DFT (PBEsol) gives the palladium platinum germanide Pd3PtGe2 (C2/c) (remark: doubtful: it relaxed to a cell whose proportions differ from the given one's by over 8%) a Debye characteristic temperature from elastic data of 239.9 K.